Simulation summary

1. gaseous In(OiPr), name: isopropoxoindium: ωB97M-V//ωB97X-D3(BJ) In(5p) character of the attached electron's orbital at the anion's equilibrium geometry 97 %, root-mean-square radius of the excess electron's orbital at the optimized anion geometry 3.0 angstrom
2. reaction Rh(hfac)(CO)2* → Rh(hfac)(CO)* + CO* on Rh(111), hfac: hexafluoroacetylacetonate: harmonic transition-state theory on RPBE//rev-vdW-DF2 log10(k1/s⁻¹), forward step, T = 200 °C 10.7, log10(k1/s⁻¹), forward step, T = 300 °C 11.2, log10(k1/s⁻¹), forward step, T = 400 °C 11.6, log10 kb (s⁻¹ per site, unit coverages) at 300 °C 9.5, log10 of the reaction probability per gas-surface collision at 300 °C -4.7
3. dissociation of adsorbed CO into C and O adatoms on Ru(10-15) at an initial O coverage of 14.8 nm⁻², 1.35 nm² of surface per periodic cell: RPBE//rev-vdW-DF2 (remark: the barrier may be too high, as the path starts above the reactants' lowest state; the surface itself rearranges; the layer rearranges into a higher form than its reference, and a lower one may exist; the search may have missed a lower arrangement of the layer) forward activation barrier from the adsorbed reactant 3.49 eV, apparent activation barrier, referenced to the gas-phase reactant 2.90 eV, ΔEa,app (covered − clean), with gas-phase reference states 3.39 eV
4. atomic N adlayer on Al/Co-terminated CoAl(110), 0.91 nm² of surface per periodic cell: rev-vdW-DF2 (remark: the program warned about an electronic state) φ (coverage 4.4 nm⁻²) 5.21 eV, average Bader charge per adsorbate at a coverage of 4.4 nm⁻² -1.50 e, φ (coverage 6.6 nm⁻²) 5.45 eV, average Bader charge per adsorbate at a coverage of 6.6 nm⁻² -1.44 e